Simulation summary

free-standing 2H-MoSe2 monolayer with Pt at the Mo site
functional: HSE
remark: the spin is unsure; may be a broken-symmetry spin state; such sites, shapes and spins missed their lab check
net spin magnetic moment (q = 0): 0.0 μB

adsorbed cyclo-C(O)CCHCHCCHCHCH2 on the (211) surface of rhodium
functional: r2SCAN+rVV10//rev-vdW-DF2
remark: the same calculation in rev-vdW-DF2 missed its lab check; the slab's lower magnetic state isn't used
formation energy relative to H2O(g), CH4(g) and H2(g): 8.98 eV

fluorine impurity occupying the oxygen site at a head-to-tail 90° domain wall parallel to (101) in the tetragonal phase of PbTiO3, q = +1, defect site (0, 0.5, 0.5) in the nonpolar parent cell, 89 Å² of wall per defect
functional: r2SCAN+rVV10
remark: not checked against measurements; the periodic cell distorts the wall's potential step; uncorrected for its images' field, which can attract the wall
binding energy between defect and domain wall, E_b > 0 for attraction: 0.032 eV
absolute difference in defect energy between the two domains: 0.012 eV

low-density amorphous InGaZnO4 (5.53 g/cm³), Ga atom (bonded to 4 O; 3.61 Å from the defect) at an O vacancy (charge +2; the missing O was bonded to 3 In and 1 Ga; nearest metals Ga at 2.1 Å, In at 2.3 Å, In at 2.6 Å, In at 2.6 Å and Ga at 3.3 Å)
functional: r²SCAN
remark: not checked against measurements; a learned potential made the glass; includes a lasting rearrangement of the glass; without the cell's charged background, about 0.2 eV higher per unit of positive charge; with the core hole its sign may differ
initial-state contribution to the Ga 1s binding energy shift from the average over Ga atoms in the defect-free film: 0.37 eV
Ga 1s binding energy shift without final-state effects, relative to the same atom in the absence of the defect: 0.70 eV

free-standing GeO2 in the rutile structure (P42/mnm, (110) slab, thickness = 4 cation layers), -2% equibiaxial strain, adsorbate-free
functional: r2SCAN+rVV10
remark: not checked against measurements; the k-mesh can miss a band edge
ionization energy averaged over both surfaces: 8.38 eV
E_vac − E_CBM averaged over both faces: 5.80 eV
calculated bandgap energy (counting any surface states): 2.58 eV

O-adsorbed Al(110) (θ = 4.4 O/nm², initially adsorbate-free surface), 0.90 nm² slab cell
functional: r2SCAN+rVV10
remark: a rebuilt layer, which a real surface needn't reach; from a provisional projection
baseline mean ICOHP per surviving Al–Al back bond, prior to modification, surface Al that goes on to bond 1 added O: -1.94 eV
post-modification mean ICOHP of surviving Al-Al back bonds at surface Al bonded to 1 added O: -1.83 eV

gaseous RhCl3, name: rhodium trichloride
functional: B2GP-PLYP-D3(BJ)//ωB97X-D3(BJ)
remark: not checked against measurements; a ground state's spin is unsure
adiabatic ionization potential: 9.77 eV
electron affinity E(optimized neutral) − E(optimized anion): 3.95 eV

silicon, pair made of C in an interstitial position and substitutional In (C_i–In_Si), charge 0, spin 1/2, about Cs symmetry, nucleus: Si with 4 Si at 2.33 to 2.36 Å, 3.41 Å from the atom with the most spin, mean of 2 alike
functional: PBEsol on HSE06 geometries
remark: sensitive to the k-mesh; the isotropic part lacks core polarization
isotropic hyperfine constant a(²⁹Si): -16.1 MHz
²⁹Si anisotropic HFCC A_aniso (A∥ = A_iso + 2A_aniso): -4.40 MHz